First-principles data

CaMg₁₄VO₁₆ (P4/mmm) / r2SCAN+U / Pugh's ratio B/G 1.29 / longitudinal sound velocity 9.46 km/s / transverse sound velocity 5.84 km/s / mean acoustic wave velocity 6.44 km/s / Debye temperature θ_D 899 K / minimum lattice thermal conductivity 2.6 W/(m K)